vdW-DF2 predicts that SiH2(NHtBu)2 adsorbed on Ru(0001), with a full layer of H in fcc hollows (0.63 intact molecules per nm²) (remark: at best metastable, as a reacted form is lower in r2SCAN+rVV10) has a shortest H(adsorbate)-Ru(surface) bond length of 1.68 angstrom.